DFT results

- ZrGeO₄ (space group #125): rigid-ion Morse (force field) polycrystalline shear modulus in the Voigt-Reuss-Hill approximation 94.49 GPa, polycrystalline Young's modulus (Hill) 253.0 GPa, Poisson's ratio (Hill) 0.339, polycrystalline P-wave velocity 7.990 km/s, transverse wave speed cT in a polycrystalline solid 3.944 km/s, Debye temperature from elastic wave velocities 604.3 K
- La₂SrP₂Cl₂ (space group #9): PET-MAD-S 1.6 (machine-learned potential) polycrystalline shear modulus in the Voigt-Reuss-Hill approximation 21.27 GPa, polycrystalline Young's modulus (Hill) 54.36 GPa, Poisson's ratio (Hill) 0.278, polycrystalline P-wave velocity 3.958 km/s, transverse wave speed cT in a polycrystalline solid 2.196 km/s, Debye temperature from elastic wave velocities 243.3 K
- SnZrBa₄O₈ (space group #12): SevenNet-0 (machine-learned potential) polycrystalline shear modulus in the Voigt-Reuss-Hill approximation 50.88 GPa, polycrystalline Young's modulus (Hill) 130.2 GPa, Poisson's ratio (Hill) 0.280, polycrystalline P-wave velocity 5.230 km/s, transverse wave speed cT in a polycrystalline solid 2.893 km/s, Debye temperature from elastic wave velocities 370.9 K
- Nb₃S₄ (space group #176): PET-MAD-S 1.6 (machine-learned potential) polycrystalline shear modulus in the Voigt-Reuss-Hill approximation 52.56 GPa, polycrystalline Young's modulus (Hill) 130.8 GPa, elastic constant C11 135.9 GPa, elastic constant C12 40.17 GPa, elastic constant C13 64.75 GPa, elastic constant C33 171.3 GPa
- GaInAg₂Te₄ (space group #82): PET-MAD-S 1.6+D3(BJ) (machine-learned potential) polycrystalline shear modulus in the Voigt-Reuss-Hill approximation 13.39 GPa, polycrystalline Young's modulus (Hill) 36.56 GPa, elastic constant C11 56.04 GPa, elastic constant C12 41.02 GPa, elastic constant C13 39.56 GPa, elastic constant C33 53.26 GPa
- α-V₂O₅ (space group #59): PET-OMAD-S+D3(BJ) (machine-learned potential) polycrystalline shear modulus in the Voigt-Reuss-Hill approximation 38.09 GPa, polycrystalline Young's modulus (Hill) 98.80 GPa
- hcp Sc (space group P63/mmc): MACE-MPA-0 (machine-learned potential) polycrystalline shear modulus in the Voigt-Reuss-Hill approximation 28.41 GPa, polycrystalline Young's modulus (Hill) 68.74 GPa, elastic constant C11 72.14 GPa, elastic constant C12 13.44 GPa, elastic constant C13 25.21 GPa, elastic constant C33 87.92 GPa; vs lab value: shear modulus 29.1 GPa (α, close-packed hexagonal, 300 K), Young's modulus 75.2 GPa (α, hcp, 300 K), C11 99.3 GPa (α, hcp, 300 K), C12 45.7 GPa (α, close-packed hexagonal, single crystal, 300 K), C13 29.4 GPa (single crystal), C33 105.1 GPa (α, close-packed hexagonal, single crystal, 300 K)
- Fe₂CaSe₄ (space group #227): MACE-MPA-0 (machine-learned potential) (remark: not the ground state) polycrystalline shear modulus in the Voigt-Reuss-Hill approximation 13.76 GPa, polycrystalline Young's modulus (Hill) 38.04 GPa, elastic constant C11 60.93 GPa, elastic constant C12 50.42 GPa, elastic constant C44 25.61 GPa
- Cd₆SeTe₅ (space group #164): PET-MAD-S 1.6 (machine-learned potential) polycrystalline shear modulus in the Voigt-Reuss-Hill approximation 25.63 GPa, polycrystalline Young's modulus (Hill) 65.96 GPa, elastic constant C11 84.38 GPa, elastic constant C12 34.08 GPa, elastic constant C13 35.81 GPa, elastic constant C33 83.29 GPa
- SmLa (space group #166): MACE-MPA-0 (machine-learned potential) polycrystalline shear modulus in the Voigt-Reuss-Hill approximation 19.30 GPa, polycrystalline Young's modulus (Hill) 47.47 GPa, elastic constant C11 58.97 GPa, elastic constant C12 15.80 GPa, elastic constant C13 11.91 GPa, elastic constant C33 66.23 GPa
- MgCl₂ (space group #194): PET-OMat-S (machine-learned potential) polycrystalline shear modulus in the Voigt-Reuss-Hill approximation 11.16 GPa, polycrystalline Young's modulus (Hill) 30.28 GPa
- InBSb₂ (space group #156): PET-OMat-S (machine-learned potential) polycrystalline shear modulus in the Voigt-Reuss-Hill approximation 15.69 GPa, polycrystalline Young's modulus (Hill) 42.48 GPa, elastic constant C11 61.20 GPa, elastic constant C12 28.74 GPa, elastic constant C13 50.94 GPa, elastic constant C33 92.53 GPa